Simulation summary

## TlAgTeBr6 in P312
r²SCAN+rVV10 shifted to the HSE06 gap results
computed onset above band gap: 0.26 eV
onset of direct absorption at 10 per μm: 2.97 eV
direct absorption at 589 nm: 0.00 per μm
efficiency of an ideal solar cell 0.5 μm thick by direct absorption: 9.6 %